Compound	Space group	Case	Theory	Result
Li2MnSe2	Fdd2	transition: Néel	r2SCAN+rVV10 fit to orders	mean-field Néel temperature by the fit to orders 363 K; Curie-Weiss temperature by the fit to orders -385 K; magnon bandwidth by the fit to orders 38 meV; magnon speed by the fit to orders 15.9 km/s
KNiCoF6	Cccm	transition: Néel	r2SCAN+U fit to orders, mean field	mean-field Néel temperature by the fit to orders 523 K